Computed values

compound & system & theory & remark & result \\
\hline
gas-phase proton-transfer ligand exchange between CrO2Cl2 and (CH3)2NNH2 forming CrO2(CH3N(CH3)NH)Cl + HCl & - & CCSD(T)//ωB97X-D3(BJ) & the same calculation in ωB97M-V missed its lab check on transition metals' reaction enthalpies & Δ$_{r}$H(298 K) -67.6 kJ/mol \\
the gas-phase silylation Rh(MeCp)(chd) + SiH4 → Rh(SiH3)(chd) + MeCpH & MeCpH: 1-methylcyclopentadiene, chd: 1,3-cyclohexadiene & ωB97M-V//ωB97X-D3(BJ) & not checked against measurements & Δ$_{r}$H(298 K) 194.3 kJ/mol; reaction free energy ΔG at 100 °C and 1 bar 169.7 kJ/mol; reaction free energy ΔG at 200 °C and 1 bar 163.0 kJ/mol; reaction free energy ΔG at 300 °C and 1 bar 156.5 kJ/mol; reaction free energy ΔG at 400 °C and 1 bar 149.9 kJ/mol \\
the gas-phase protolysis SnCl2 + CH3SH → Sn(CH3S)Cl + HCl & - & PW6B95-D3(BJ)//ωB97X-D3(BJ) & - & Δ$_{r}$H(298 K) 32.3 kJ/mol \\
the gas-phase abstraction Al(CH3CH(CH3)O)(CH3)2 + NH2 → Al(CH3C(CH3)O)(CH3)2 + NH3 & - & CCSD(T)//ωB97X-D3(BJ) & - & Δ$_{r}$H(298 K) -56.1 kJ/mol \\
reaction of SiH$_{2}$IOH with H$_{2}$O to form SiH$_{2}$(OH)$_{2}$ and HI in the gas phase & - & ωB97M-V//ωB97X-D3(BJ) & - & Δ$_{r}$H(298 K) -27.9 kJ/mol; reaction free energy ΔG at 100 °C and 1 bar -22.4 kJ/mol; reaction free energy ΔG at 200 °C and 1 bar -21.0 kJ/mol; reaction free energy ΔG at 300 °C and 1 bar -19.7 kJ/mol; reaction free energy ΔG at 400 °C and 1 bar -18.4 kJ/mol \\
the gas-phase ligand exchange Co(Me-amd)2 + Al(CH3)3 → Co(Me-amd)(CH3) + Al(Me-amd)(CH3)2 & Me-amd: N,N'-dimethylacetamidinate & r2SCAN-D4//ωB97X-D3(BJ) & not checked against measurements & Δ$_{r}$H(298 K) -34.1 kJ/mol \\
reaction of SiF$_{4}$ with HBr to form SiBrF$_{3}$ and HF in the gas phase & - & CCSD(T)//ωB97X-D3(BJ) & - & Δ$_{r}$H(298 K) 69.6 kJ/mol \\
vapor-phase ligand metathesis of Al(C$_{2}$H$_{5}$)$_{2}$F with Zn(C$_{2}$H$_{5}$)$_{2}$ giving Al(C$_{2}$H$_{5}$)$_{3}$ and Zn(C$_{2}$H$_{5}$)F & - & CCSD(T)//ωB97X-D3(BJ) & not checked against measurements & Δ$_{r}$H(298 K) 97.1 kJ/mol \\